Computed values

Q: What does LDA on r2SCAN+rVV10 geometries give for a free-standing α-Al$_{2}$O$_{3}$(10$\bar{1}$0) thin film (corundum, R$\bar{3}$c, 12 cation layers) (indexed using lattice constants 4.8 × 4.8 × 13.0 Å, uncoated, variable-cell relaxation in plane, as-cut area basis) (remark: not checked against measurements)?
A: The surface formation energy (mean of both faces) is 2.54 J m⁻², the energy relative to the bulk α (corundum, R-3c) phase is 406.1 meV per cation and the absolute vacuum-level difference between the two surfaces is 0.00 eV.

Task: estimate the harmonic transition-state theory on rev-vdW-DF2 result for the elementary step AlH$_{3}$Br* + * → AlH$_{3}$* + Br* on Al$_{3}$Ti(110) with Al termination (remark: this method missed its lab check on barriers).
Answer: log10(k$_{1}$/s⁻¹), forward step, T = 200 °C 9.5, log10(k$_{1}$/s⁻¹), forward step, T = 300 °C 10.1, log10(k$_{1}$/s⁻¹), forward step, T = 400 °C 10.6 and log10(k$_{rev}$/s⁻¹) at 300 °C, per site at unit coverages 10.8

Task: estimate the r2SCAN+rVV10 result for one adsorbed Ru atom on an Nb(110) substrate (remark: this method missed its lab check on barriers).
Answer: lowest-barrier direction's hop activation energy 0.491 eV

Task: estimate the transition-state theory on optB88-vdW//r2SCAN+rVV10 result for the reaction HfCp(NMe2)3 → C11H22HfN3* + H* (by C-H scission; HfCp(NMe2)3 = (cyclopentadienyl)tris(dimethylamido)hafnium) at a full inhibitor layer of trichloro(propyl)silane (bound by Si(nPr)Cl3 → SiC3H7Cl* + 2 Cl*; 1.3 per nm²), less one molecule per cell, on bare Ru(0001) (1.57 nm² cell, gas at 10 Pa) (remark: not checked against measurements; the inhibitors move aside, over an unknown barrier; with estimated vibrations).
Answer: E$_{a}$(from adsorbed state, 250 °C) in the Arrhenius rate law 0.46 eV, base-10 logarithm of the unimolecular rate constant from the adsorbed state in s⁻¹ at 250 °C 8.7, log10(k_−1/s⁻¹) for the reverse step at 250 °C 5.1 and log10 of the reactive sticking coefficient at 250 °C 0.0

Q: What does r²SCAN give for an H atom (neighbours Zn at 1.70 Å (which has 4 O), In at 2.41 Å (4 O); nearest O at 2.34 and 2.62 Å) at an O vacancy holding two H (charge +1; as two H on metals; the missing O was bonded to 3 In; nearest metals In at 2.1 Å, In at 2.1 Å, In at 2.2 Å, Zn at 3.3 Å and Zn at 3.4 Å) in amorphous indium zinc oxide with an atomic In:Zn ratio of 5:1 (remark: a learned potential made the glass; the structure isn't a minimum in HSE06; this form is never the stable one in HSE06)?
A: The Fermi contact term of the ¹H hyperfine interaction is 684 MHz, the ¹H HFCC (smallest-magnitude principal component) is 683 MHz, the second-strongest principal hyperfine coupling to the hydrogen-1 nucleus is 683 MHz and the ¹H hyperfine coupling tensor principal component (largest in magnitude) is 688 MHz.

Q: What does scalar-relativistic r2SCAN give for a two-atom system of uncharged He and Li in free space (lowest-lying state found, taken as positive with the positive pole at Li)?
A: The dipole moment at a separation of 2 Å is -2.54 D, the dipole moment at a separation of 2.2 Å is -2.15 D, the dipole moment at a separation of 2.4 Å is -1.73 D, the dipole moment at a separation of 2.6 Å is -1.33 D, the dipole moment at a separation of 2.8 Å is -1.01 D and the dipole moment at a separation of 3 Å is -0.76 D.

Task: estimate the optB88-vdW//r2SCAN+rVV10 result for the reaction [C4H9S]* + MoO2Cl2 → Cl* + [C4H9S]MoO2Cl at a full inhibitor layer of butanethiol (bound by BuSH + OH* → C4H9S* + H2O; 5.2 per nm²), less one molecule per cell, on amorphous InGaZnO4 with 6.9 OH per nm² (1.16 nm² cell) (remark: not checked against measurements; one patch of a glass that a learned potential made; the separated products may be too high; the slab has a lower form).
Answer: reaction energy from the separated reactants to the separated products 0.34 eV

Q: What does harmonic transition-state theory on r2SCAN+rVV10//rev-vdW-DF2 give for the reaction Ti(NH2)I2* → Ti(NH)I2* + H* on N/Ti-terminated TiN(100) (remark: the same calculation in rev-vdW-DF2 missed its lab check on barriers)?
A: The log10(k$_{1}$/s⁻¹), forward step, T = 200 °C is 2.9, the log10(k$_{1}$/s⁻¹), forward step, T = 300 °C is 4.6, the log10(k$_{1}$/s⁻¹), forward step, T = 400 °C is 5.8 and the log10(k$_{rev}$/s⁻¹) at 300 °C, per site at unit coverages is 5.8.